First-principles data

With r²SCAN, we obtain for La₄PdSn₃ (Pmm2) a La 5d electron count per atom (filled states) of 2.1, a lanthanum 5d band centre (filled states only, Fermi level at zero) of -1.64 eV, a La 4f electron count per atom (filled states) of 0.1, a lanthanum 4f band centre (filled states only, Fermi level at zero) of -1.36 eV, a Pd 4d electron count per atom (filled states) of 9.3 and a palladium 4d band centre (filled states only, Fermi level at zero) of -2.98 eV.
With r²SCAN+U, we obtain for Ag2CuNpO6 (C2/m) a Np 5f electron count per atom (filled states) of 3.6, a neptunium 5f band centre (filled states only, Fermi level at zero) of -2.75 eV, an O 2p electron count per atom (filled states) of 4.6 and an oxygen 2p band centre (filled states only, Fermi level at zero) of -3.42 eV.